Simulation summary

## ZrAu$_2$ [I4/mmm, tetragonal], neutral point defect $\mathrm{V_{Zr}}$, Zr-rich
DFT (r2SCAN) results
E$_f$: 1.94 eV

## Ta$_7$S$_{12}$ [C2/m, monoclinic]
r2SCAN+rVV10 results
remark: the magnetic order is undecided
net magnetization: 0.00 μ_B/atom

## 6H-SiC, point defect $\mathrm{Zn_{Si}}$
the study of a defect (r2SCAN, against HSE06's band edges) results
mid-gap defect formation energy in the most favourable chemical-potential limit: 3.60 eV

## Sc$_6$Sb$_5$Te [C2/m, monoclinic]
DFT (r2SCAN) results
mean atomic volume: 25.4 Å³ per atom

## WMo [Cmmm], (112) surface
DFT (r2SCAN) results
surface formation energy: 3.51 J m-2

## AgCd8Zn23Te32 [P-42m]
r2SCAN+rVV10 results
mean atomic volume: 29.7 Å³ per atom

## hexagonal close-packed Y, no spin
DFT (r2SCAN) results
ΔE$_f$: 0.04 eV per atom

## (221)-oriented Cr3Si-type Nb$_3$Rh surface
r2SCAN+rVV10 results
work function φ: 3.94 eV

## HfSn15Te16 [R-3m]
r2SCAN+rVV10 results
bulk modulus B$_0$: 46 GPa

## Ge4Se3S [P-1]
r2SCAN+D4 results
layer exfoliation energy: 26.6 meV Å⁻²

## Ag$_4$In [Pnma, orthorhombic]
DFT (r2SCAN) results
bulk modulus B$_0$: 95 GPa

## Ta$_2$Nb$_2$Pd [Fmmm, orthorhombic]
DFT (r2SCAN) results
crystal density: 12.53 g/cc
formation energy ΔE$_{cp}$ relative to the most competing phases: 40 meV atom⁻¹
cohesive energy per atom: 6.67 eV per atom
electronic density of states at the Fermi level N(E$_F$): 1.06 per eV per atom

## BaTeS$_3$ [Pnma, orthorhombic], neutral point defect $\mathrm{V_{S}}$, S-rich
DFT (r2SCAN) results
E$_f$: 0.89 eV

## AgSb$_2$Te$_3$Cl [P2$_1$/m, monoclinic]
hybrid DFT (HSE06) results
calculated lowest direct bandgap: 0.83 eV
calculated energy gap including spin-orbit interaction: 0.38 eV

## Sc2GaP [Cmcm]
DFT (r2SCAN) results
net magnetization: 0.00 μ_B/atom

## Dy$_2$Pt$_9$Ge$_3$ [C2/c, monoclinic]
DFT (r2SCAN) results
mean atomic volume: 16.7 Å³ per atom